DFT results

| Crystal | Space group | Functional | Result |
|---|---|---|---|
| BaTi2P2O | P4/mmm | DFT-r2SCAN | width of the hyperbolic energy window 0.00 eV; chroma C* 7; perceptual lightness L* 64; a* -2; yellowness (b*) -7; lowest plasma energy Ep over electric-field directions 1.49 eV |
| sodium aluminum tetrafluoride | Cmcm | r²SCAN+rVV10 | ρ_calc 2.99 g/cm^3; decomposition energy ΔEd (compound minus competing phases) 7 meV atom⁻¹; cohesive energy Ec 5.04 eV/atom |